Simulation summary

MgBeSi₂As₃P (space group P1) by DFT-PBEsol => mixing enthalpy with respect to I4̄ MgBeSi₂As₄ and I4̄ MgBeSi₂P₄ 2.318 meV/atom, hole effective mass mh* harmonically averaged over directions 0.280 mₑ, GH 40.02 GPa, Young's modulus (Voigt–Reuss–Hill average) 101.9 GPa, maximum phonon frequency at Γ (simulation cell) 504.1 cm^-1, Poisson's ratio (Voigt–Reuss–Hill average) 0.273